DFT results

[r2SCAN molecular dynamics] Ge (#227), struck Ge lattice atom, bonded to 4 Ge, 144-atom cell at 0 K, kicked about 3° off [110], 37° from pointing at a bonded neighbour, on a line that passes 0.2 Å from the Ge atom 4.0 Å ahead: max. PKA displacement (E_PKA = 6.91 eV) = 2.08 Å, max. PKA displacement (E_PKA = 8.29 eV) = 2.47 Å, max. PKA displacement (E_PKA = 9.95 eV) = 2.88 Å, max. PKA displacement (E_PKA = 11.9 eV) = 3.34 Å, max. PKA displacement (E_PKA = 14.3 eV) = 5.40 Å, max. PKA displacement (E_PKA = 17.2 eV) = 5.30 Å
[r2SCAN molecular dynamics] Si (#227), struck Si lattice atom, bonded to 4 Si, 144-atom cell at 0 K, kicked along [0.84 -0.49 -1], 15° from pointing at a bonded neighbour, on a line that passes 0.6 Å from the Si atom 2.3 Å ahead: max. PKA displacement (E_PKA = 6.91 eV) = 0.81 Å, max. PKA displacement (E_PKA = 8.29 eV) = 0.88 Å, max. PKA displacement (E_PKA = 9.95 eV) = 0.97 Å, max. PKA displacement (E_PKA = 11.9 eV) = 1.15 Å, max. PKA displacement (E_PKA = 13.1 eV) = 1.32 Å, max. PKA displacement (E_PKA = 14.3 eV) = 1.57 Å